Crystal & Symmetry & System & Method & Remark & Surface formation energy [J m⁻²] \\
\hline
Ba4Zn4Ge19 & I-42m & (211) surface & DFT (r2SCAN) & - & 0.74 \\
(110) BaSnS$_3$ surface & Pnma & - & r2SCAN+rVV10 & - & 0.58 \\
PtGe2O6 & Pbcn & (021) surface & DFT (r2SCAN) & - & 1.52 \\
(11$\bar{2}$3) low-temperature phase MnBi surface & - & - & DFT (r2SCAN) & - & 0.65 \\
(111) CaBi$_2$Mn$_3$O$_{11}$ surface & Pn$\bar{3}$ & - & DFT (r2SCAN) & - & 0.46 \\
Ag3As2O7 & C2/c & (11-1) surface & DFT (r2SCAN) & perhaps lowered by a distortion & 0.34 \\
(112) Gd$_2$Zr$_2$O$_7$ surface & Amm2 & - & DFT (r2SCAN) & - & 1.25 \\
(10$\bar{1}$1) LaPtP surface & P$\bar{6}$m2 & - & DFT (r2SCAN) & - & 1.03 \\
(0001) Ca$_2$AlTaO$_6$ surface & R3 & - & DFT (r2SCAN) & - & 1.00 \\
(001) KNH$_2$ surface & P2$_1$/m & - & DFT (r2SCAN) & - & 0.10 \\
(001) Zn$_2$VO$_4$ surface & Imma & - & DFT (r2SCAN) & - & 0.71 \\
(111) SnSi$_2$O$_6$ surface & C2/c & - & DFT (r2SCAN) & - & 1.28 \\
(310) Ba$_4$LaSbSe$_4$ surface & I4/m & - & r2SCAN+rVV10 & - & 0.46 \\
Ni13Fe2O16 & C2/m & (20-1) surface & DFT (r2SCAN) & may be polar & 1.15 \\
V6Mo5Ru & Immm & (120) surface & DFT (r2SCAN) & - & 3.20 \\
LuAsO4 & I41/a & (001) surface & DFT (r2SCAN) & - & 0.93 \\
(51$\bar{1}$) Sc$_8$Co$_2$Ru surface & C2/m & without spin polarization & r2SCAN+rVV10 & - & 1.57 \\
(151) Ti$_3$Al$_6$Ge surface & Cmmm & - & DFT (PBEsol) & - & 1.52 \\
(101) CoPtH surface & P4/mmm & - & DFT (r2SCAN) & - & 0.60 \\
(10$\bar{1}$1) YHf$_2$N$_3$ surface & P$\bar{3}$m1 & - & DFT (r2SCAN) & - & 1.99 \\
(010) Ti$_{15}$Sn$_4$OsO$_{40}$ surface & P$\bar{1}$ & - & DFT (r2SCAN) & - & 1.05 \\
(332) Ac$_3$S$_4$ surface & I$\bar{4}$3d & - & DFT (r2SCAN) & - & 0.68 \\
(10$\bar{1}$4) rocksaline MgMoN$_2$ surface & - & - & r2SCAN+rVV10 & - & 3.15 \\
(111) TiNi$_{12}$Zn$_3$ surface & Im$\bar{3}$m & - & DFT (r2SCAN) & - & 2.06 \\
(10$\bar{1}$0) ZrNbNi$_6$ surface & P$\bar{6}$m2 & without spin polarization & DFT (r2SCAN) & - & 2.29 \\
(0001) ordered In$_{0.5}$Ga$_{0.5}$O surface & R$\bar{3}$m & - & DFT (r2SCAN) & - & 0.54 \\
(1$\bar{1}$0) Sr$_8$InSn$_7$O$_{24}$ surface & P$\bar{1}$ & - & DFT (r2SCAN) & - & 1.34 \\
(010) Co$_2$O$_3$ surface & Pbcn & without spin polarization & r2SCAN+U & - & 2.51 \\
Hg3Zn3Se4S2 & I-42d & (001) surface & r2SCAN+rVV10 & - & 0.48 \\
(100) ordered In$_{0.5}$Ga$_{0.5}$As surface & Pmc2$_1$ & - & DFT (r2SCAN) & - & 0.53 \\
(331) AgAl$_2$ surface & Fm$\bar{3}$m & - & DFT (r2SCAN) & - & 1.11 \\
(01$\bar{1}$5) YCu$_3$Au$_2$ surface & R3m & - & DFT (r2SCAN) & - & 1.39 \\